Task: estimate the HSE06 ΔSCF on r2SCAN geometries result for a nearest-neighbor Hᵢ–Si_C pair in 4H-SiC (space group P6₃mc) (4H polytype, charge +1, on the C site with 4 Si at 1.89 Å, atom: C with 4 Si at 1.85 to 1.90 Å, 3.1 Å from the defect) (remark: such values missed their lab check).
Answer: C 1s core-level shift relative to the same site in the perfect crystal 0.43 eV and C 1s core-level shift with respect to the site-averaged pristine bulk value 0.45 eV

Q: What does PBE0-D3(BJ) give for the gas-phase reaction Ti(OMe)3(OSiMe3) → Ti(OMe)3 + OSiMe3 (remark: not checked against measurements)?
A: The bond dissociation energy at 298 K (as an enthalpy) is 453.0 kJ/mol and the entropy of reaction, ΔS_rxn (T = 298 K, P = 1 bar) is 211 J/(mol K).